Computed values

hexagonal calcium gold antimonide CaAuSb (No. 194) by PBEsol → lowest Γ-point phonon frequency excluding acoustic modes (imaginary reported as negative) -53.35 cm⁻¹
Ga2BAs2Sb (I-4m2) by PBEsol → density of states N(E) averaged over approximately E_F ± 0.2 eV 0.058 states/eV per atom, shear modulus (VRH average) 42.33 GPa, aggregate Young's modulus Y (VRH) 107.0 GPa, second-order elastic constant C11 130.7 GPa, second-order elastic constant C12 41.07 GPa, second-order elastic constant C13 52.42 GPa
tetragonal Ti-Ta-Mo compound TiTaMo₂ (No. 99) by r2SCAN → product of resistivity and electron mean free path in the ab plane 5.750 10⁻¹⁶ Ω m², ρ_0λ along c 8.819 10⁻¹⁶ Ω m²
white tin (Sn), -0.8% (001) biaxial strain by PBEsol → strain component in the direction normal to (001) 0.498 %
hexagonal tantalum vanadium nitride TaV₂N₃ (No. 187) by PBEsol → B_0 352 GPa
trigonal indium gallium nitride InGaN₂ (No. 156), +1.2% (0001) biaxial strain by MACE-MPA-0 (machine-learned potential) → strain energy E_s 2.853 meV atom⁻¹, mean in-plane stress (negative in compression) 2.724 GPa
tetragonal Sr₂TeO (No. 123) by PBEsol → mass density 4.662 g/cm³, mean nearest-neighbour distance 3.047 Å, avg. distance from O to its 6 NNs 3.051 Å, avg. distance from Te to its 6 NNs 3.051 Å
argutite (GeO₂) by PET-OMAD-S (machine-learned potential) → B_0 228 GPa; vs measured: bulk modulus = 265 GPa (rutile type, K' fixed at 4, high-pressure X-ray diffraction)